{"compound": "aqueous conversion of [Fe(OH)2(H2O)4] (octahedral, quintet) to [Fe(OH)2(H2O)3] (trigonal bipyramidal, quintet)", "system": "balanced by liquid water", "method": "ωB97M-V/SMD//B3LYP-D4 with 12 explicit outer waters and a learned potential's vibrations", "remark": "not checked against measurements; unsure by about 10 kJ/mol", "standard Gibbs energy change at 25 °C [kJ/mol]": 2.0}
{"compound": "aqueous conversion of [CoCl3(H2O)3] (octahedral, singlet) to [CoCl3(H2O)2] (trigonal bipyramidal, quintet)", "system": "balanced by liquid water", "method": "ωB97M-V/SMD//B3LYP-D4 with no outer waters", "remark": "not checked against measurements", "standard Gibbs energy change at 25 °C [kJ/mol]": 15.4}
{"compound": "aqueous conversion of [LaF3(H2O)5] (distorted dodecahedral, singlet) to [LaF3(H2O)3] (octahedral, singlet)", "system": "balanced by liquid water", "method": "r2SCAN-D4/SMD//B3LYP-D4 with no outer waters", "remark": "not checked against measurements", "standard Gibbs energy change at 25 °C [kJ/mol]": -6.0}
{"compound": "aqueous conversion of [Fe(C2H8N2)(H2O)4]²⁺ (octahedral, quintet, ligand bound by 2 amine N) to [Fe(C2H8N2)(H2O)3]²⁺ (trigonal bipyramidal, quintet, ligand bound by 2 amine N)", "system": "balanced by liquid water; ligand, in any protonation state: ethylenediamine", "method": "r2SCAN-D4/SMD//B3LYP-D4 with no outer waters", "remark": "not checked against measurements", "standard Gibbs energy change at 25 °C [kJ/mol]": 16.1}
{"compound": "the aqueous conversion of [Ca(NH2OH)(H2O)7]²⁺ (square antiprismatic, singlet, ligand bound by 1 O on N, protonated at amine N) to [Ca(NH2OH)(H2O)8]²⁺ (tricapped trigonal prismatic, singlet, ligand bound by 1 amine N, protonated at O on N)", "system": "balanced by liquid water; ligand, in any protonation state: hydroxylamine", "method": "r2SCAN-D4/SMD//B3LYP-D4 with no outer waters", "remark": "not checked against measurements", "standard Gibbs energy change at 25 °C [kJ/mol]": 16.0}
{"compound": "aqueous conversion of [Fe(H2PO2)(H2O)5]²⁺ (octahedral, sextet, ligand bound by 1 O) to [Fe(H3PO2)(OH)(H2O)4]²⁺ (octahedral, sextet, ligand bound by 1 O, protonated at O)", "system": "balanced by liquid water; ligand, in any protonation state: hypophosphite", "method": "PBE0-D3(BJ)/SMD//B3LYP-D4 with no outer waters", "remark": "not checked against measurements", "standard Gibbs energy change at 25 °C [kJ/mol]": 3.8}
{"compound": "aqueous conversion of [Ta(C2H6O7P2)(OH)3(H2O)] (octahedral, singlet, ligand bound by 2 phosphoryl O, protonated at alcohol O and phosphoryl O ×2) to [Ta(C2H6O7P2)(OH)3(H2O)2] (octahedral, singlet, ligand bound by 1 phosphoryl O, protonated at alcohol O and phosphoryl O ×2)", "system": "balanced by liquid water; ligand, in any protonation state: 1-hydroxyethane-1,1-diphosphonate", "method": "ωB97M-V/SMD//B3LYP-D4 with no outer waters", "remark": "not checked against measurements", "standard Gibbs energy change at 25 °C [kJ/mol]": 27.9}
{"compound": "aqueous conversion of [Cu(C2H3N3)(H2O)2]⁺ (distorted T-shaped, singlet, ligand bound by 1 ring N, protonated at ring N) to [Cu(C2H3N3)(H2O)]⁺ (linear, singlet, ligand bound by 1 ring N, protonated at ring N)", "system": "balanced by liquid water; ligand, in any protonation state: 1,2,4-triazole", "method": "PBE0-D3(BJ)/SMD//B3LYP-D4 with no outer waters", "remark": "not checked against measurements", "standard Gibbs energy change at 25 °C [kJ/mol]": -2.9}